* In1 Mo1 Zn2 (P4/mmm, #123): LDA DOS within ~0.2 eV of EF 0.613 states/eV per atom
* Mn3 N1 (P6322, #182): PBEsol (remark: not the ground state) DOS within ~0.2 eV of EF 1.262 states/eV per atom, DOS spin polarization near EF 17.67 %, maximum local spin moment 0.781 μB